Compound	Case	Method	Remark	Result
amorphous InGaZnO4 of low density (4.75 g/cm³)	Zn atom (bonded to 4 O at 1.89 to 2.48 Å), defect-free, quenched sample 6	DFT (r2SCAN)	such values missed their lab check; a learned potential made the glass	zinc-67 quadrupolar coupling C_Q 41.9 MHz; quadrupolar asymmetry parameter ηQ 0.34
gas-phase reaction BHI2 → BI2 + H	-	r2SCAN-D4//PBE0-D3(BJ)	not checked against measurements	298 K enthalpy of reaction 399.8 kJ/mol
gaseous SiH3(hmds)	name: (bis(trimethylsilyl)amino)silane	binary-encounter-Bethe (BEB) theory on Hartree-Fock orbitals with an ωB97M-V threshold	not checked against measurements	peak electron-impact total ionization cross section (TICS) 29.0 Å²; position of the maximum in the electron ionisation cross-section 72 eV
rutile TiO2	(111) film at -3% biaxial strain, space group Cm, the ideal rutile cell's axes a ≤ b	DFT-PBEsol	not checked against measurements; functionals disagree on how polar it is; the cell is polar, so this may be a frozen ferroelectric's response; undoped rutile TiO2 comes out much too soft	ionic polarization calculated from formal charges 14.7 μC/cm²
hydrogen-covered 4H-SiC(11-20)	reaction H(g) + H* → H2(g) (abstraction by a radical) at a surface Si atom, 1.07 nm² surface cell	ωB97M-V//r2SCAN+rVV10 with a CCSD(T) cluster correction	not checked against measurements	energy change on going from the separated reactants to the separated products -0.62 eV; pre-desorption reaction energy, from separated reactants to adsorbed products -0.69 eV; desorption energy of the gaseous product 0.08 eV
tetragonal (P42/nmc) HfO2 with Ca on 6.25% of the cation sites and compensating vacancies on 3.12% of the O sites	clamped to the polar phase's (001) plane at 0% biaxial strain, in its own lowest orientation, one quasi-random Hf30Ca2O62 cell	DFT-PBEsol	not checked against measurements; the tetragonal cell is distorted, and is tetragonal only on average	direction-averaged optical permittivity 5.01
isolated neutral Br–I atom pair	lowest-energy electronic solution found, head-on encounter, energy as ECM	scalar-relativistic r2SCAN	not checked against measurements	internuclear separation at closest approach for E = 1000 eV 0.685 Å; internuclear separation at closest approach for E = 3000 eV 0.4806 Å
the reaction CH3NCH* → CH3NC* + H* on Al-terminated γ-TiAl(110)	-	optB88-vdW//rev-vdW-DF2	the same calculation in rev-vdW-DF2 missed its lab check	transition-state energy relative to the adsorbed reactant 0.26 eV
Si–O bond cleavage by aqueous OH⁻ in the low-k organosilicate cluster model Si(CH3)2(OH)-OSiH3	associative pathway, 3 additional explicit waters, etchant concentration 1 mol/L	r2SCAN-D4/SMD//B3LYP-D4	this method missed its lab check; the change with temperature is unreliable	log10(k_Eyring/s⁻¹) per bond at 80 °C with 1 mol/L etchant 3.0
Ru-for-Si substitution at the (131) twin interface in TiSi2 with the C54 structure	one solute per 0.73 nm² of boundary, lattice parameters ordered a < b < c	RPBE	not checked against measurements	minimum segregation energy over all sites, relative to a substitutional site in bulk TiSi2 (negative if bound) -1.34 eV
reaction Al(EtCp)(CH3)2* → Al(CH3)2* + (EtCp)* on Al-terminated RuAl(100)	-	harmonic transition-state theory on optB88-vdW//rev-vdW-DF2	the same calculation in rev-vdW-DF2 missed its lab check on barriers	log10 of the forward rate constant in s⁻¹ at 200 °C 7.9; log10 of the forward rate constant in s⁻¹ at 300 °C 8.7; log10 of the forward rate constant in s⁻¹ at 400 °C 9.2; lg(k_rev/s⁻¹) at 300 °C, site-normalised, unit coverages 9.3; log10 of the reaction probability per incident gas molecule at 300 °C 0.0
Si–C cleavage reaction of Si(OH)3-C(SiH3)3 (a cluster modeling SiC or SiCO) with HF in water	associative pathway, 3 additional explicit waters, etchant concentration 1 mol/L	r2SCAN-D4/SMD//B3LYP-D4	this method missed its lab check; the change with temperature is unreliable; rough, as its top isn't a saddle	log10(k_Eyring/s⁻¹) per bond at 80 °C with 1 mol/L etchant -2.2